Calculated properties

tetragonal Al5Ir [I4/mcm] by r2SCAN -> modulus of elasticity in shear 57 GPa, modulus of elasticity 147 GPa
BaGa2GeS6 [P1] by HSE06 -> calculated smallest valence-to-conduction band separation at the same k-point 3.92 eV; vs expt.: BaGa2GeS6 (trigonal, R3): band gap 3.23 eV
rhombohedral PtCoF6 [R-3] by Boltzmann equation in r²SCAN (remark: without scattering by spins) -> lattice thermal conductivity anisotropy ratio κ_max/κ_min at 300 K (BTE, r2SCAN) 1.46, smallest principal value of the lattice thermal conductivity tensor at 300 K from the Boltzmann transport equation with r²SCAN 8.80 W m-1 K-1, r2SCAN direction-averaged lattice thermal conductivity κ_L at 300 K 10.16 W m-1 K-1
cubic VTl3Se4 [I-43m] by Boltzmann equation in r²SCAN+rVV10 -> average phonon linewidth-to-frequency ratio at 300 K from the Boltzmann transport equation with r2SCAN 9.02 %
tetragonal HgMgS2 [P-4m2], temperature: 300 by Boltzmann equation in the hybrid HSE06 -> average κ_L at 300 K (HSE06, BTE) 3.49 W m-1 K-1, HSE06 Boltzmann-transport lattice thermal conductivity κ_l along the poorest-conducting direction at 300 K 2.25 W m-1 K-1, max/min LTC anisotropy at 300 K (DFT-HSE06 + BTE) 1.83, average phonon linewidth as a percentage of frequency at 300 K from a BTE calculation at the HSE06 level 3.20 %, relative weight of the Wigner coherence term in κ_lat at 300 K (BTE with the HSE06 hybrid functional) 3.00 %
orthorhombic GaNi3Pr4 [Pmm2] by r2SCAN -> formation energy per atom -0.33 eV atom⁻¹
pyrochlore Pt2Y2O7 by PBEsol, on the structure from HSE06, of the electrons alone, at long wavelengths -> index of refraction (GGA-PBEsol) 2.625, PBEsol-calculated refractive-index anisotropy Δn 0.000
orthorhombic CuLa2O4 [Cmce] by r²SCAN+U -> theoretical density 7.03 g cm⁻³, signed distance to the hull of all other phases (positive above) 22 meV atom⁻¹; vs expt.: density 7.03 g/cm³ (single crystal, annealed in N2)
tetragonal Nb3B2 [P4/mbm] by r2SCAN -> width of the hyperbolic energy window 0.00 eV, L* value 78.4, minimum plasma frequency over polarization directions 4.25 eV, ratio of the second-largest to the largest principal plasma energy 0.78, daylight transmittance at a film thickness of 200 nm 0.00 %, Q_LSP (−ε′/ε″) at 555 nm 0.00
kagome Sn2Fe3 [R-3m] by r2SCAN -> theoretical density 8.22 g cm⁻³, signed distance to the hull of all other phases (positive above) 74 meV atom⁻¹, cohesive energy per atom 4.01 eV atom⁻¹, density of states at the Fermi level 0.56 per eV per atom
Mn5Si3-type Zr5Si3(0001) [P63/mcm] by r2SCAN -> workfunction 3.24 eV
monoclinic TaLi3O4 [P2/c] by HSE06 -> 300 K lattice thermal conductivity (LTC) along a from the Peierls–Boltzmann equation using HSE06 2.07 W m-1 K-1, κ_ph,b (300 K, HSE06 BTE) 2.39 W m-1 K-1, BTE-predicted c-direction phonon thermal conductivity κ_ph at 300 K in HSE06 3.09 W m-1 K-1, thermal-conductivity-weighted median phonon mean free path at 300 K from HSE06 BTE calculations 26.4 nm, directionally averaged lattice thermal conductivity κ_L of the isotopically pure crystal at 300 K from the HSE06 phonon BTE 2.54 W m-1 K-1, four-phonon scattering fraction for heat-carrying phonons at 300 K (BTE, HSE06) 8.6 %
orthorhombic ZnMgS2 [Pmn21] by r²SCAN+rVV10 -> bulk modulus 70 GPa
hexagonal AuThSi [P-6m2] by r2SCAN -> width of the hyperbolic energy window 0.00 eV, CIELAB chroma 3, L* value 73.2, a* value -2, b* color value (+ yellow, − blue) 2, minimum plasma frequency over polarization directions 3.32 eV
LN-type SnZnO3 by HSE06 -> calculated band-gap energy 3.15 eV; vs expt.: band gap 3.4 eV
Sc2TiO5 [Cmcm] by r2SCAN -> electronic contribution to the dielectric constant 4.44, lowest optical phonon frequency 102 cm^-1, frequency of the highest optical mode at the Γ point (LO–TO splitting included) 861 cm^-1, dielectric factor 1/ε∞ − 1/ε0 in the Fröhlich coupling 0.1784